| formula | system | functional | remark | Bader charge of the reacting O atom at the transition state [e] | Bader charge of the reacting H atom at the transition state [e] | Bader charge of the reacting Hf atom at the transition state [e] | Bader charge of the reacting N atom at the transition state [e] |
|---|---|---|---|---|---|---|---|
| amorphous SiO$_2$ with 4.1×10¹⁴ OH/cm² | reaction O-H* + Hf(NEtMe)4 → O-Hf(NEtMe)3* + HNEtMe (Hf(NEtMe)4 = tetrakis(ethylmethylamido)hafnium) at a full inhibitor layer of butylphosphonic acid (bound by BuPO3H2 + OH* → PC4H10O3* + H2O; 3.4 per nm²), less one molecule per cell,, 1.45 nm² of surface per supercell | r2SCAN+rVV10 | an unconfirmed saddle; one patch of a glass that a learned potential made; the slab has a lower form | -1.60 | 0.47 | 2.51 | -1.17 |